1. Ga2Te3Tl2 (R-3m), element: Te: r2SCAN, initial state alone mean Te 3d5/2 core-electron binding energy (CEBE) neglecting final-state effects 572.40 eV, maximum Te 3d5/2 BE difference between sites (initial-state estimate) 1.56 eV